DFT results

formula	symmetry	case	theory	result
beta-Ca3N2	-	(10-10) slab, slab thickness = 3.5 Å	sX-LDA	VBM depth below vacuum 2.63 eV
ZrCuSi	No. 62	(001) slab, slab thickness = 14.4 Å	vdW-DF3-opt2	work function 3.68 eV